GGA-PBE gives ordered Sn0.25Ge0.75S0.5Te0.5 (Pm) (remark: doubtful) a hole effective mass m_h* harmonically averaged over directions of 0.383 m_e.